Calculated properties

crystal & symmetry & case & theory & remark & result & observed \\
\hline
orthorhombic TaTi$_3$C$_3$ & Cmcm, #63 & - & DFT (r2SCAN) & - & mean atomic volume 11.6 Å³ per atom & - \\
tetragonal AuNi$_3$ & I4/mmm, #139 & lattice parameters set to Ni$_3$Cu values & hybrid DFT (HSE06) & doubtful: the run may have ended in a false, metastable or unconverged electronic or spin state & total magnetic moment per atom 0.59 Bohr magnetons per atom & unstrained Ni0.75Au0.25 (alloy, Fm-3m): saturation moment per atom 0.32 μB (quenched solid solution, from saturation magnetisation extrapolated to 0 K) \\
LaPtIn4Ga2 & P4/mmm & +1.5% biaxial strain in the (001) plane & r2SCAN-L & - & electronic density of states near the Fermi level (within about 0.2 eV) 0.332 states/eV per atom & - \\
C8H4Cr2Te8P2 & Cmce & - & r2SCAN+rVV10 & - & enthalpy of formation 0.51 eV atom⁻¹ & - \\
triclinic Hg$_2$Zn$_3$MgS$_6$ & P1, #1 & - & DFT (r2SCAN) & - & K$_0$ 68 GPa & - \\
rhombohedral Sb$_4$Se$_3$ & R-3m, #166 & - & DFT (PBEsol) & doubtful: it relaxed to a cell whose proportions differ from the given one's by over 8% & mean atomic volume 27.2 Å³ per atom & - \\
VFeCoNi & Pmmm & - & PBEsol+SOC & doubtful & electronic density of states near the Fermi level (within about 0.2 eV) 0.567 states/eV per atom; largest local spin magnetic moment μ$_{spin}$ 1.722 μB; maximum absolute site-resolved orbital moment m$_{orb}$ 0.034 μB & - \\
MgSiSe3 & C2/c & - & hybrid DFT (HSE06) & - & calculated bandgap 2.32 eV & - \\
BaMgBiTaO6 & F-43m & - & hybrid DFT (HSE06) & - & enthalpy of formation -2.44 eV atom⁻¹ & - \\
orthorhombic PtNi$_5$Co$_4$ & Amm2, #38 & sheared by +5.4% between the [100] and [001] axes & hybrid DFT (HSE06) & - & calculated bandgap 0.00 eV & - \\
NaUO4 & R-3m & - & DFT (PBEsol) & - & lowest Γ-point phonon frequency excluding acoustic modes (imaginary reported as negative) 118.0 cm-1 & - \\
tetragonal PdSc$_5$Si$_4$ & P4/mmm, #123 & - & PBEsol+DMFT & - & calculated bandgap 0.00 eV & - \\
alpha-Sn & - & sheared by +1.5% between the [001] and [110] axes & DFT (r2SCAN) & - & nearest-neighbor distance averaged over all atoms 2.837 Å; shortest bond length from Sn to its first coordination sphere 2.837 Å; maximum distance from Sn to its first-shell neighbors 2.852 Å & - \\
Ag12Ga3Sn & P4/mmm & - & DFT (r2SCAN) & - & electronic density of states near the Fermi level (within about 0.4 eV) 0.299 states/eV per atom & - \\
rhombohedral LiRu$_2$Mn & R-3m, #166 & - & DFT (PBEsol) & - & cell parameter a 4.063 Å; unit-cell edge length c 9.933 Å; mass density 9.263 g/cm³; nearest-neighbor distance averaged over all atoms 2.483 Å; shortest bond length from Mn to its first coordination sphere 2.482 Å; maximum distance from Mn to its first-shell neighbors 2.488 Å & - \\
hexagonal PdLaMg & P-62m, #189 & - & DFT (r2SCAN) & - & mean atomic volume 24.0 Å³ per atom & - \\